According to r2SCAN meta-GGA, a (112̄0) thin film of RuAgCu₂ (~8 Å thick) (remark: doubtful) has a largest spin moment on one atom of 1.042 μB.